First-principles data

At the rev-vdW-DF2 level, CH3CH2OH adsorbed on Ir(111) precovered with 1.9 (Cp) per nm² (1.61 nm² cell) (remark: the layer has a lower arrangement that the search missed) shows a net Bader charge on the adsorbate of 0.01 e, a work function change on adsorption of -0.17 eV and a highest harmonic wavenumber of the adsorbate of 3368 cm-1.

According to rev-vdW-DF2, SiHCl2 adsorbed on Si-terminated IrSi(011) (axes b < a < c) precovered with 4.4 PF3 per nm² (1.57 nm² cell) has a net Bader charge on the adsorbate of 0.00 e, a work function change on adsorption of -0.09 eV and a highest harmonic wavenumber of the adsorbate of 1483 cm-1.

At the rev-vdW-DF2 level, adsorbed MoCl<sub>4</sub> on tetragonal MoSi<sub>2</sub>(112) (Si termination, 19.4 Mo/nm² preadsorbed) (in-plane cell area 1.24 nm²) (remark: an adsorbed state may be short-lived; it may split as it lands) shows a net Bader charge on the adsorbate of -1.32 e, a work function change on adsorption of 0.38 eV and a highest harmonic wavenumber of the adsorbate of 278 cm-1.

At the rev-vdW-DF2 level, N(CH<sub>3</sub>)<sub>2</sub> adsorbed on the mixed aluminum/rhodium-terminated (110) face of RhAl already carrying 11.9 aluminum adatoms per square nanometer (in-plane cell area 1.01 nm²) shows a net Bader charge on the adsorbate of -0.91 e, a work function change on adsorption of -0.48 eV and a highest harmonic wavenumber of the adsorbate of 3011 cm-1.